First-principles data

r²SCAN predicts that Sc₂NiSi₃ (space group Fmmm, no. 69) has a plasma frequency of 3.45 eV, a rms Fermi velocity of 4.06 ×10⁵ m/s, a resistivity times mean free path of 17.4 ×10⁻¹⁶ Ω m², a lowest plasma frequency of 3.26 eV, a highest plasma frequency of 3.74 eV and a resistivity times mean free path along best axis of 14.8 ×10⁻¹⁶ Ω m².